Computed values

[r²SCAN] CoMo₂Nb₃ (P4/mmm): lattice constant a = 3.192 Å, lattice parameter c = 9.351 Å, ρ_calc = 9.228 g/cm^3, avg. NN distance rNN = 2.730 Å, average nearest-neighbor distance around Nb (CN = 8) = 2.743 Å
[r²SCAN] Au₅Mg₂Pd₅ (C2/m): lattice constant a = 12.04 Å, unit-cell parameter b = 4.028 Å, lattice parameter c = 8.912 Å, ρ_calc = 13.42 g/cm^3, avg. NN distance rNN = 2.807 Å, β (conventional cell) = 116.3 degrees
[HSE06] Pb2As3O6Br (P21/m), Si substituting for As (site 1 of 3), 1 in 12: lattice constant a = 8.462 Å, unit-cell parameter b = 5.383 Å, lattice parameter c = 10.78 Å, avg. dopant–NN distance (3 neighbors) = 1.612 Å, volumetric strain based on volume per atom = -1.236 %
[r²SCAN] CoNi (P-3m1): lattice constant a = 2.464 Å, lattice parameter c = 8.052 Å
[r²SCAN] Ba₂CaSrTe₄ (P2/m): lattice constant a = 8.330 Å, unit-cell parameter b = 4.809 Å, lattice parameter c = 8.345 Å
[r²SCAN] Ag₂CdGeSe₂Te₂ (C2), Pb at the Ag position (Pb_Ag), 1 in 8: lattice constant a = 14.00 Å, unit-cell parameter b = 6.197 Å, lattice parameter c = 6.059 Å, avg. dopant–NN distance (4 neighbors) = 3.014 Å, volumetric strain based on volume per atom = 2.300 %
[r²SCAN] AlAu₅Mg (P4/mmm), Ag at the Au position (Ag_Au) (12-fold site), 1 in 20: lattice constant a = 4.221 Å, lattice parameter c = 6.992 Å, avg. dopant–NN distance (12 neighbors) = 2.931 Å, volumetric strain based on volume per atom = 0.055 %
[r²SCAN] Ge₆Ir₇Sc₄ (Im3̄m), Zn at the Ge position (Zn_Ge), 1 in 12: lattice constant a = 8.144 Å, avg. dopant–NN distance (5 neighbors) = 2.609 Å, volumetric strain based on volume per atom = -0.110 %